First-principles data

Calculations on an Al dopant on a Ge site in Cr₂GeSe₆V (R3, no. 146) (substitution level 1/4) with DFT (r2SCAN) yield a substitution energy E_sub of -2.06 eV.

Calculations on Fe substituting for V in VIr3 (Pm-3m) (1 in 8) with SevenNet-0 (machine-learned potential) yield a substitution energy E_sub of 1.68 eV.

With DFT (r2SCAN), we obtain for P substituting for C (site 2 of 2) in 4H-SiC (P63mc) (1 in 16) (remark: doubtful) a substitution energy E_sub of 3.20 eV.

Calculations on Na substituting for Rb (8-fold site) in Rb3MgH5 (I4/mcm) (1 in 12) with PBEsol+D3 (remark: doubtful: it includes the strain energy of another functional's geometry) yield a substitution energy E_sub of 0.50 eV.

Calculations on a Na dopant on a Li site in LiNb₃O₈ (Cm, no. 8) (substitution level 1/4) with DFT (r2SCAN) yield a substitution energy E_sub of 0.48 eV.

With hybrid DFT (HSE06), we obtain for an Al dopant on an In site (site 1 of 3) in ordered In₀.₆Ga₀.₄P (Cm, no. 8) (substitution level 1/9) (remark: doubtful: it includes the strain energy of another functional's geometry) a substitution energy E_sub of -0.83 eV.

Calculations on a Ba dopant on a La site in LaRuSi₂ (P2₁/m, no. 11) (substitution level 1/8) with hybrid DFT (HSE06) yield a substitution energy E_sub of 2.00 eV.

Calculations on an O dopant on a Cl site (site 4 of 4) in Cl₄CuLi₃ (R3m, no. 160) (substitution level 1/16) with SevenNet-l3i5 (machine-learned potential) yield a substitution energy E_sub of 0.62 eV.

With hybrid DFT (HSE06), we obtain for a Sb dopant on a Si site in O₅SiTiZn (Cc, no. 9) (substitution level 1/4) a substitution energy E_sub of 6.86 eV.

With HSE06+D3(BJ), we obtain for a Ti dopant on a Zr site (next to 1 S and 5 Se) in ordered Hf₀.₅Zr₀.₅S₀.₇₅Se₁.₂₅ (Pm, no. 6) (substitution level 1/4) (remark: doubtful: it includes the strain energy of another functional's geometry) a substitution energy E_sub of 0.93 eV.

With BEEF-vdW, we obtain for a Ni dopant on a Zn site (site 1 of 3) in InPt₃Sr₂Zn₄ (C222, no. 21) (substitution level 1/12) a substitution energy E_sub of 0.97 eV.

Calculations on a Mn dopant on a Pd site in L12 Pd₃Sn (Pm3̄m, no. 221) (substitution level 1/24) with DFT (r2SCAN) (remark: doubtful) yield a substitution energy E_sub of 0.03 eV.

With DFT (r2SCAN), we obtain for C substituting for N (3-fold site) in a sheet of W2N3 (1 in 21) a substitution energy E_sub of 2.26 eV.

With PET-OMat-S (machine-learned potential), we obtain for a Sb dopant on a Pb site (site 3 of 3) in ordered PbHf₀.₇₅Ti₀.₂₅O₃ (Pm, no. 6) (substitution level 1/8) a substitution energy E_sub of 0.62 eV.

Calculations on a Cl dopant on a S site (site 3 of 3) in a sheet of ordered PtS₁.₅Se₀.₅ (substitution level 1/18) with DFT (r2SCAN) yield a substitution energy E_sub of 0.76 eV.

With MS0, we obtain for Si substituting for C in Zr3C2S (P63/mmc) (1 in 16) (remark: doubtful: it includes the strain energy of another functional's geometry) a substitution energy E_sub of 2.51 eV.

Calculations on W substituting for Ta in HfTaSe (P4/nmm) (1 in 8) with MS-B86bl (remark: doubtful: it includes the strain energy of another functional's geometry) yield a substitution energy E_sub of 0.13 eV.

Calculations on In substituting for Si (3-fold site) in Hf3Cu4Si4 (C2/m) (1 in 12) with PET-OMAD-S (machine-learned potential) yield a substitution energy E_sub of 1.77 eV.

Calculations on a Hf dopant on a Ti site (site 3 of 3) in NbRu₆Ta₂Ti₃ (Fmm2, no. 42) (substitution level 1/6) with DFT (PBEsol) yield a substitution energy E_sub of 0.15 eV.

With WC, we obtain for a Pt dopant on a Cu site in CdCu₂GeTe₄ (I4̄2m, no. 121) (substitution level 1/8) (remark: doubtful: it includes the strain energy of another functional's geometry) a substitution energy E_sub of 0.42 eV.

With hybrid DFT (HSE06), we obtain for a P dopant on a Te site (site 5 of 6) in Cd₂MgTe₃ (P3m1, no. 156) (substitution level 1/18) a substitution energy E_sub of 2.43 eV.

Calculations on a Hf dopant on a La site in double perovskite La₂O₆TiZn (substitution level 1/8) with hybrid DFT (HSE06) (remark: doubtful: two programs disagree under PBEsol) yield a substitution energy E_sub of 1.90 eV.

Calculations on Al substituting for B (site 1 of 2) in SnB4O7 (Pmn21) (1 in 16) with DFT (PBEsol) yield a substitution energy E_sub of -0.34 eV.

With DFT (r2SCAN), we obtain for a Sn dopant on a Mg site in Ca₄In₃Mg (R3̄m, no. 166) (substitution level 1/4) a substitution energy E_sub of -0.99 eV.